When a Zn atom (bonded to 4 O; 2.01 Å from the defect) at an O vacancy holding one H (charge -1; as H on metal; the missing O was bonded to 1 Ga and 3 Zn; nearest metals Zn at 1.8 Å, Zn at 1.9 Å, Zn at 2.0 Å, Ga at 3.0 Å and In at 3.3 Å) in amorphous InGaZnO4 is calculated with r2SCAN (remark: such values missed their lab check; a learned potential made the glass; it may ionize in a larger cell; metals trap two of the electrons, and in HSE06 such forms are almost never as stable as charge +1), the ⁶⁷Zn quadrupole coupling constant (C_Q) is 24.9 MHz and the quadrupolar asymmetry is 0.36.

When the (V_O + Hf_Si) complex in low quartz (SiO2) (spin-1/2 center with charge -1 and roughly C1 symmetry) is calculated with r2SCAN on HSE06 geometries (remark: a lower, rearranged state exists), the N↑ − N↓ summed over all Hf atoms is 0.53 electrons, the N↑ − N↓ summed over all O atoms is 0.28 electrons and the N↑ − N↓ summed over all Si atoms is 0.19 electrons.